DFT results

1. GeV2MoO10 (space group P-1): r2SCAN+U crystal density 3.46 g/cm3, energy above the convex hull of competing phases 19 meV per atom